Within r²SCAN, HfRuGe (hafnium ruthenium germanide) (P-62m, #189) (at the r2SCAN equilibrium geometry) is found to have a ρ₀λ product along a (constant mean free path approximation) of 55.4 ×10⁻¹⁶ Ω m², a c-axis ρ₀λ figure of merit in the constant-mean-free-path approximation of 7.14 ×10⁻¹⁶ Ω m² and a resistivity scaling figure of merit ρλ (constant-λ approximation, from orientation-averaged σ) of 17.0 ×10⁻¹⁶ Ω m².
Within harmonic transition-state theory on RPBE//rev-vdW-DF2, the reaction NiCp(NO)* → Ni(Cp)* + NO* on Si-terminated NiSi2(111) (remark: the surface itself rearranges) is found to have a 300 °C reverse rate constant per site at unit coverages, log10(k/s⁻¹) of 7.7.
the gas-phase dissociative electron attachment e⁻ + SiCl(OEt) → SiCl + OEt⁻ was studied in B2GP-PLYP-D3(BJ)//ωB97X-D3(BJ) (remark: not checked against measurements), where its thermodynamic energy threshold E<sub>thr</sub> at 0 K equals 3.20 eV.
Within HSE06-D3(BJ)//r2SCAN+rVV10 with a ωB97M-V cluster correction, the reaction H* + H* → H2(g) (recombinative desorption) at neighbouring atoms of two dimers in one row (Ge-H and Ge-H) on H-covered Si(001)-2×1, with its top two layers of Ge (2.36 nm² supercell) (remark: r2SCAN+rVV10 missed its lab check on barriers) is found to have an overall energy barrier including desorption (largest rise from any state to a later one) of 1.86 eV.